Task: estimate the rev-vdW-DF2//r²SCAN+rVV10 result for a neutral As atom on C's site in clean 2×1-reconstructed diamond(001) (periodic surface cell, 1.01 nm²) (remark: r2SCAN+rVV10 missed its lab check; a carrier lies partly on the slab's underside; includes a rearrangement of the surface; its electronic state is in doubt; the reference's carrier lies at the surface, so it depends on that one's depth).
Answer: segregation energy from the ninth atomic layer to the top atomic layer (negative if favourable) -8.62 eV and segregation energy from the ninth atomic layer to the third atomic layer (under a dimer row) (negative if favourable) -1.26 eV